DFT results

Q: What does ωB97X-D3(BJ) give for gaseous Co(EtCp)F⁺ (triplet, cation of: (ethylcyclopentadienyl)fluorocobalt) (remark: a ground state's spin is unsure)?
A: The min. Co-C distance (centre to ligand) is 2.195 Å, the center-to-ligand d_max(Co–C) is 2.217 Å, the R_Co–F is 1.734 Å and the EtCp-Co-F angle is 137 degrees.